We ran rev-vdW-DF2 on BH$_3$ adsorbed on Ir(111) with an F precoverage of 13.6 nm⁻² (surface cell area 1.03 nm²) and found that its longest B-H bond length within the adsorbate is 1.21 Å.